Computed values

Calculations on the gas-phase reaction Hf(N(CH3)2)3Cp + cyclo[NHSiH2NHSiH2] → Hf(cyclo[NSiH2NHSiH2])(N(CH3)2)3 + CpH (second reactant: a molecular model of a silazane ring of two Si; surface modeled: silicon nitride) with ωB97X-D3(BJ) yield a R_Hf–C (reacting bond in reactant 1) of 2.51 angstrom, a Mayer bond index for the Hf-C bond that reacts in the first reactant of 1.60 and a Hf Hirshfeld charge (first reactant) of 0.63 e.
Calculations on the reaction TaCp(CO)2* → TaCp(CO)* + CO* on Si-terminated TaSi2(10-12) with rev-vdW-DF2 (remark: this method missed its lab check; the surface itself rearranges; the barrier may be too low, as DFT didn't follow the whole path) yield a forward barrier Ea,fwd, referenced to the adsorbed reactant of 0.60 eV.
Calculations on silicon nitride Si-N scission by OH⁻ with N(CH3)4⁺ (aqueous, cluster model Si(NH2)3-NHSiH3) (microsolvated by 3 additional H2O, c(preassociated etchant) = 1 mol/L, associative path) with PBE0-D3(BJ)/SMD//B3LYP-D4 (remark: this method missed its lab check; in ωB97M-V/SMD it lies below a neighboring minimum, so is no barrier from that side) yield a free energy of the H-transfer transition state TS3 relative to the isolated reactants at 25 °C of 59.8 kJ/mol and a Gibbs free energy change at 25 °C from the separated reactants to transition state 4 (H-transfer step) of 56.9 kJ/mol.
Calculations on a complex of the Ti vacancy and H at an interstitial site (V(Ti)–H(i)) in rutile TiO2 (space group #136) (charge -3, atom: Ti with 6 O at 1.81 to 2.11 Å, 2.8 Å from the defect) with r²SCAN ΔSCF (remark: such values missed their lab check, which had only other elements) yield an EB(Ti 2p) − EB(Ti 2p, perfect crystal) of -0.42 eV, an initial-state component of the titanium 2p XPS chemical shift, referenced to the defect-free host of -0.53 eV and a final-state contribution to the Ti 2p core-level shift relative to the perfect crystal of 0.11 eV.
With ωB97M-V//r²SCAN+rVV10, we obtain for H2S adsorbate on a clean AlN(10-10) substrate (coverage 1.08 per nm², reacted: split into SH (on Al) and H (on N), 1 S-H bond opened) (remark: not checked against measurements) an energy change on reactive adsorption of the gas-phase molecule (negative if exothermic) of -2.90 eV.
Calculations on an O atom (bonded to 1 In and 2 Ga; 3.86 Å from the defect) at an O vacancy (charge +2; the missing O was bonded to 3 In and 1 Ga; nearest metals In at 2.2 Å, Ga at 2.3 Å, In at 2.3 Å, In at 2.8 Å and Ga at 3.1 Å) in amorphous indium gallium oxide with an atomic In:Ga ratio of 3:1 with LAK on r²SCAN geometries (remark: such values missed their lab check; a learned potential made the glass) yield a ¹⁷O QCC (C_Q) of 5.21 MHz.
With PBEsol ΔSCF on r²SCAN+rVV10 geometries, we obtain for a clean α-Al2O3(1-102) slab an O 1s core-level binding energy of an interior atom about 4 Å below the surface (relative to vacuum, calibrated against one experimental peak) of 536.13 eV.
Calculations on F-doped 180° (010) domain wall (F on the O site) in the polar orthorhombic Pca2_1 phase of HfO2 (locally Pbca boundary, tetragonal motif reversed, polar layers not offset, defect with charge +1 at (0.25, 0.75, 0.25) in the paraelectric parent cell, O site in 3-fold coordination, 53 Å² of boundary per defect, boundary motion via O ions crossing the metal-atom plane) with LDA on r²SCAN+rVV10 geometries (remark: not checked against measurements) yield a clean-wall barrier for an equal wall area of 0.840 eV.
With r²SCAN-D4//PBE0-D3(BJ), we obtain for the gas-phase reaction Al(Me-amd)(CH3)2 → Al(CH3)3 + CH3NCNCH3 (Me-amd: N,N'-dimethylacetamidinate) (remark: the same calculation in ωB97M-V missed its lab check on main-group barriers; the saddle lies below the separated products; a bond opens before this saddle, over an unknown barrier) an activation enthalpy ΔH‡ at 298 K, one step of 231.6 kJ/mol.
Calculations on the Br-loss channel forming CBr2⁻ in DEA to gaseous CBr3 with PBE0-D3(BJ)//ωB97X-D3(BJ) (remark: not checked against measurements) yield an Eth (thermochemical, 0 K) of 0.51 eV.
With a collision-limit estimate on ωB97M(2)//PBE0-D3(BJ), we obtain for the gas-phase reaction As(CF3)3 → As(CF3)2 + CF3 (remark: not checked against measurements) a log10 of the upper-bound first-order rate constant (s⁻¹) in the high-pressure limit at 200 °C of -8.7, a log10 of the upper-bound first-order rate constant (s⁻¹) in the high-pressure limit at 300 °C of -3.7 and a log10 of the upper-bound first-order rate constant (s⁻¹) in the high-pressure limit at 400 °C of -0.1.
With LAK on r²SCAN geometries, we obtain for an In atom (bonded to 5 O; 2.19 Å from the defect) at an O vacancy (charge +2; the missing O was bonded to 2 In and 1 Ga; nearest metals Ga at 1.9 Å, In at 2.2 Å, In at 2.2 Å, In at 3.4 Å and In at 3.8 Å) in amorphous mixed oxide of indium, gallium and zinc in the atomic proportions 3:1:1 (remark: such values missed their lab check, which had only other elements; a learned potential made the glass; includes a lasting rearrangement of the glass) a ¹¹⁵In quadrupolar coupling constant C_Q of -97 MHz.
Calculations on the V_O-2H complex in a-GaZnO with Ga:Zn = 1:2 (site-averaged) with r²SCAN + transition-state theory (remark: a learned potential made the glass; not checked against measurements) yield a log10 of the lowest-barrier hop rate per second, two H on metals → one H on metal + hydroxyl, charge 0, 100 °C of -5.2, a log10 of the lowest-barrier hop rate per second, two H on metals → one H on metal + hydroxyl, charge 0, 250 °C of 0.0 and a log10 of the lowest-barrier hop rate per second, two H on metals → one H on metal + hydroxyl, charge 0, 400 °C of 2.9.
With r²SCAN+rVV10, we obtain for the reaction P-O + NH3 → P-NH2 + H-O of one molecule with one P-O bond in P2O5-SiO2 glass with an atomic ratio Si:P of 8:1 (model composition Si32P4O74) (single representative site, bond length 1.56 Å, bond angle 143° at the leaving O, nearest neighbors 4 O for the attacked P and 1 P and 1 Si for the leaving O) (remark: barely checked against measurements; the glass is a bond-switching model; other bonds change too; probably about 0.2 eV too low, to judge by coupled cluster on molecules; the highest of 2 saddles; the H passes by way of another atom; includes the molecule's move from another atom, where it may react more easily; a higher saddle may lie on the way) an E_act with respect to the molecule's most favorable state next to the bond of 2.07 eV.
Calculations on an O atom (bonded to 2 Ga and 1 Zn; 3.17 Å from the defect) at interstitial H (charge +1; as a hydroxyl; nearest metals In at 2.5 Å, Ga at 2.5 Å, In at 2.6 Å, Ga at 3.0 Å and Ga at 3.0 Å) in amorphous mixed oxide of indium, gallium and zinc in the atomic proportions 1:2:1 with HSE06 on r²SCAN geometries (remark: such values missed their lab check; a learned potential made the glass; includes a lasting rearrangement of the glass) yield a ¹⁷O QCC (C_Q) of 6.45 MHz.
With harmonic transition-state theory on optB88-vdW//rev-vdW-DF2, we obtain for the CH2CCHCCH* fragmentation step giving CH2CCHC* + CH* on a θ-CuAl2(001) slab terminated by Al (remark: the same calculation in rev-vdW-DF2 missed its lab check on barriers; the surface itself rearranges) a log10(k_rev/s⁻¹) at 300 °C, per site at unit coverages of -0.4.
With r²SCAN+rVV10, we obtain for initially clean bixbyite In2O3(111) after adsorption of 5.1 HF/nm² (surface unit cell of 1.78 nm²) (remark: a rebuilt layer, which a real surface needn't reach) a back bonds broken per computational cell of 6.
Calculations on the oxidative addition Ru(CH2CHCHCH2)(CO)2(g) + SiH4(g) → RuH(CH2CHCHCH2)(SiH3)(CO)2(g) with PW6B95-D3(BJ)//ωB97X-D3(BJ) (remark: the same calculation in ωB97M-V missed its lab check on transition metals' reaction enthalpies; the bond is only partly broken in the product) yield an enthalpy change from reactants to products at 298 K of -99.3 kJ/mol.
With r²SCAN+rVV10, we obtain for the reaction Si-O + H2 → Si-H + H-O of one molecule with one Si-O bond in organosilicate glass (SiCOH) with one methyl group to each Si (modelled as Si22C22O33H66) (at one 1.63 Å bond picked for a low transition state, with the attacked Si bonded to 3 O and 1 C, and the leaving O to 2 Si at an angle of 132° to the bond, before the molecule comes) (remark: the glass is a bond-switching model) a Bader charge on the attacked Si atom of 3.16 e and a partial charge (Bader) on the leaving O of -1.64 e.
Calculations on an In atom (bonded to 6 O; 3.98 Å from the defect) at interstitial H (charge -1; as a hydroxyl; nearest metals Zn at 2.4 Å, Ga at 2.6 Å, In at 2.6 Å, In at 2.7 Å and Ga at 2.9 Å) in low-density non-crystalline InGaZnO4 (mass density 5.24 g/cm³) with HSE06 on r²SCAN geometries (remark: such values missed their lab check, which had only other elements; a learned potential made the glass; metals trap two of the electrons, and in HSE06 such forms are almost never as stable as charge +1) yield a ¹¹⁵In quadrupolar coupling constant C_Q of -289 MHz.
Calculations on gaseous GeF(OH)3⁻ (doublet, anion of: fluorotrihydroxygermane) with ωB97X-D3(BJ) yield an internuclear separation R(Ge–F) of 1.946 angstrom, a length of the shortest bond between central Ge and ligand O of 1.817 angstrom, a max. central atom-ligand distance d(Ge-O) of 1.871 angstrom, a F-Ge-O bond angle (min.) of 89 °, a ∠(F–Ge–O)_max of 172 ° and a minimum O-Ge-O angle of 93 °.
Calculations on the aqueous cleavage of the Ga-O bond of Ga(OH)2(H2O)-OSn(OH)3 (a cluster model of an oxide of In, Ga, Zn or Sn, such as IGZO or ITO) by oxalic acid (1 M etchant, 3 more waters treated explicitly, bond from the metal to the incoming group forms first) with PBE0-D3(BJ)/SMD//B3LYP-D4 (remark: this method missed its lab check; the change with temperature is unreliable; the metal has fewer neighbors than in many solids, so may react far more easily than its film; the metal may hold too few waters; ωB97M-V's barriers on metals are below measured ones; forms with a further bridge, which can be much lower, were left out) yield a log10 of the Eyring rate constant per bond (s⁻¹) at 80 °C and 1 M etchant of 4.5.
Calculations on Mo3Al2C (space group P4132) (r2SCAN structure) with r²SCAN yield a ρ₀λ figure of merit in the constant-mean-free-path approximation of 23.9 ×10⁻¹⁶ Ω m².
Calculations on In at the coincidence interface of Cu(111) with Ti-terminated TiN(111) (substituting on the most open Cu site, one solute atom per 0.66 nm², matched at 4:3 surface cells, rotated by 30°, TiN strained by -2.4% and -2.4%) with r²SCAN (remark: not checked against measurements; an idealized interface, with no sites tried inside the TiN) yield a dopant or impurity segregation energy, bulk Cu substitutional site as zero (negative if trapped) of -0.11 eV.